When an adsorbed Mo cluster of 3 atoms on alpha-cristobalite SiO2 (101) having 4.9 NH2 sites per nm² (lowest-energy isomer identified, without surface reaction) is calculated with r2SCAN+rVV10 (remark: this method missed its lab check; may include a change of the surface itself; rests on an intact structure that is metastable against reacting with the surface; the program warned about an electronic state; the surface is metastable, as it has a lower form), the binding energy per atom against isolated adatoms (positive if bound) is 1.60 eV, the energy to detach one atom as an isolated adatom is 1.95 eV, the energy per atom relative to the bulk metal is 3.86 eV and the binding energy per atom against free atoms (positive if bound) is 2.13 eV.